Calculated properties

the reaction Ru(CH2CHCH2)2(cod)* → Ru(cyclo[CCH2CH2CHCHCH2CH2CH])(CH2CHCH2)2* + H* on Ru(0001) (cod: 1,5-cyclooctadiene) was studied in harmonic transition-state theory on rev-vdW-DF2 (remark: this method missed its lab check on barriers; it probably has a faster way to split), where its 200 °C forward rate constant, log10(k/s⁻¹) equals 7.3, its 300 °C forward rate constant, log10(k/s⁻¹) equals 8.3, its 400 °C forward rate constant, log10(k/s⁻¹) equals 9.0, its log10 of the site-normalized backward rate constant in s⁻¹ at unit coverages, 300 °C equals -15.1 and its log10 of the reaction probability per incident gas molecule at 300 °C equals 0.0.
Within harmonic transition-state theory on optB88-vdW//rev-vdW-DF2, the surface reaction Mo(C2H5)I3(ads) + H(ads) → MoI3(ads) + C2H6(ads) on Mo(110) (remark: the same calculation in rev-vdW-DF2 missed its lab check on barriers; further bonds break past the saddle) is found to have a log10 of the forward rate constant in s⁻¹ at 200 °C, per site at unit coverages of 3.4, a log10 of the forward rate constant in s⁻¹ at 300 °C, per site at unit coverages of 5.1 and a log10 of the forward rate constant in s⁻¹ at 400 °C, per site at unit coverages of 6.3.
the reaction Ir(EtCp)(chd)* → Ir(EtCp)* + chd* on Ir(211) (chd: 1,3-cyclohexadiene) was studied in harmonic transition-state theory on r2SCAN+rVV10//rev-vdW-DF2 (remark: the same calculation in rev-vdW-DF2 missed its lab check on barriers; no saddle was found on the path), where its 200 °C forward rate constant, log10(k/s⁻¹) equals 5.7, its 300 °C forward rate constant, log10(k/s⁻¹) equals 7.2, its 400 °C forward rate constant, log10(k/s⁻¹) equals 8.3, its log10 of the site-normalized backward rate constant in s⁻¹ at unit coverages, 300 °C equals -7.2 and its log10 of the reaction probability per incident gas molecule at 300 °C equals 0.0.
the reaction SiN(CH3)2* + H* → HN(CH3)2* + Si* on Si/Ti-terminated C54-TiSi2(131) (axes a < b < c) was studied in harmonic transition-state theory on rev-vdW-DF2 (remark: this method missed its lab check on barriers), where its log10 of the forward rate constant in s⁻¹ at 200 °C, per site at unit coverages equals 2.4, its log10 of the forward rate constant in s⁻¹ at 300 °C, per site at unit coverages equals 4.5, its log10 of the forward rate constant in s⁻¹ at 400 °C, per site at unit coverages equals 5.9 and its log10 of the site-normalized backward rate constant in s⁻¹ at unit coverages, 300 °C equals 3.4.
Within harmonic transition-state theory on r2SCAN+rVV10//rev-vdW-DF2, the reaction Rh(acac)3* → Rh(CH3C(O)CHC(CH2)O)(acac)2* + H* on Si-terminated MnP-type RhSi(011) (axes b < a < c) (acac: acetylacetonate) (remark: the same calculation in rev-vdW-DF2 missed its lab check on barriers; the barrier may be too low, as DFT didn't follow the whole path) is found to have a 200 °C forward rate constant, log10(k/s⁻¹) of 5.1, a 300 °C forward rate constant, log10(k/s⁻¹) of 6.4, a 400 °C forward rate constant, log10(k/s⁻¹) of 7.3, a log10 of the site-normalized backward rate constant in s⁻¹ at unit coverages, 300 °C of -13.2 and a log10 of the reaction probability per incident gas molecule at 300 °C of 0.0.
the reaction CH3CH2I* → CH3CHI* + H* on Cu(111) was studied in harmonic transition-state theory on rev-vdW-DF2 (remark: this method missed its lab check on barriers), where its 200 °C forward rate constant, log10(k/s⁻¹) equals -1.7, its 300 °C forward rate constant, log10(k/s⁻¹) equals 0.8, its 400 °C forward rate constant, log10(k/s⁻¹) equals 2.5, its log10 of the site-normalized backward rate constant in s⁻¹ at unit coverages, 300 °C equals 6.3 and its log10 of the reaction probability per incident gas molecule at 300 °C equals -9.7.
Within harmonic transition-state theory on RPBE//rev-vdW-DF2, Cl atom transfer from adsorbed SiClCH2CHCH2 to the Si-terminated CoSi2(111) surface, leaving SiCH2CHCH2* (remark: the saddle has no imaginary mode on a rigid slab) is found to have a 200 °C forward rate constant, log10(k/s⁻¹) of 4.0, a 300 °C forward rate constant, log10(k/s⁻¹) of 5.6, a 400 °C forward rate constant, log10(k/s⁻¹) of 6.8 and a log10 of the site-normalized backward rate constant in s⁻¹ at unit coverages, 300 °C of 3.2.
the reaction Al(acac)(CH3)* → Al(acac)* + CH3* on Rh(211) (acac: acetylacetonate) was studied in harmonic transition-state theory on RPBE//rev-vdW-DF2, where its 200 °C forward rate constant, log10(k/s⁻¹) equals 12.9, its 300 °C forward rate constant, log10(k/s⁻¹) equals 12.9, its 400 °C forward rate constant, log10(k/s⁻¹) equals 13.0 and its log10 of the site-normalized backward rate constant in s⁻¹ at unit coverages, 300 °C equals 7.9.
the bond-breaking step that turns adsorbed Al(CH2CHCH2)Cl2 into adsorbed Al(CH2CHCH2)Cl plus chlorine adatom on Al/Co-terminated CoAl(110) was studied in harmonic transition-state theory on r2SCAN+rVV10//rev-vdW-DF2 (remark: the same calculation in rev-vdW-DF2 missed its lab check on barriers; the slab's lower magnetic state isn't used), where its 200 °C forward rate constant, log10(k/s⁻¹) equals 12.3, its 300 °C forward rate constant, log10(k/s⁻¹) equals 12.3, its 400 °C forward rate constant, log10(k/s⁻¹) equals 12.4, its log10 of the site-normalized backward rate constant in s⁻¹ at unit coverages, 300 °C equals 9.3 and its log10 of the reaction probability per incident gas molecule at 300 °C equals 0.0.
Ti(CH3CH(CH2)CH3)F3(ad) → TiF3(ad) + CH3CH(CH2)CH3(ad) (γ-TiAl(110) slab, Al termination) was studied in harmonic transition-state theory on r2SCAN+rVV10//rev-vdW-DF2 (remark: the same calculation in rev-vdW-DF2 missed its lab check on barriers; the slab's lower magnetic state isn't used), where its 200 °C forward rate constant, log10(k/s⁻¹) equals 2.2, its 300 °C forward rate constant, log10(k/s⁻¹) equals 4.3 and its 400 °C forward rate constant, log10(k/s⁻¹) equals 5.7.
the reaction Nb(Cp)* + H* → Nb* + CpH* on Si-terminated NbSi2(10-12) was studied in harmonic transition-state theory on RPBE//rev-vdW-DF2 (remark: the saddle has no imaginary mode on a rigid slab; the saddle is only one stage's, and another may be higher; the barrier may be too low, as DFT didn't follow the whole path; DFT didn't follow the whole path), where its log10 of the forward rate constant in s⁻¹ at 200 °C, per site at unit coverages equals -31.4, its log10 of the forward rate constant in s⁻¹ at 300 °C, per site at unit coverages equals -23.9 and its log10 of the forward rate constant in s⁻¹ at 400 °C, per site at unit coverages equals -18.5.
the bond-breaking step that turns adsorbed AlH(CH3)2Cl into adsorbed Al(CH3)2Cl plus hydrogen adatom on Al/Sc-terminated Al3Sc(111) was studied in harmonic transition-state theory on rev-vdW-DF2 (remark: this method missed its lab check on barriers), where its 200 °C forward rate constant, log10(k/s⁻¹) equals 11.5, its 300 °C forward rate constant, log10(k/s⁻¹) equals 11.6, its 400 °C forward rate constant, log10(k/s⁻¹) equals 11.8 and its log10 of the site-normalized backward rate constant in s⁻¹ at unit coverages, 300 °C equals 9.6.
Within harmonic transition-state theory on r2SCAN+rVV10//rev-vdW-DF2, I transfer from adsorbed cyclo[CH(SiI2)CHCHCHCH] to the Si-terminated IrSi(011) surface (indexed with b < a < c) to form adsorbed cyclo[CH(SiI)CHCHCHCH] (remark: the same calculation in rev-vdW-DF2 missed its lab check on barriers) is found to have a 200 °C forward rate constant, log10(k/s⁻¹) of 10.6, a 300 °C forward rate constant, log10(k/s⁻¹) of 10.9, a 400 °C forward rate constant, log10(k/s⁻¹) of 11.1 and a log10 of the site-normalized backward rate constant in s⁻¹ at unit coverages, 300 °C of 9.0.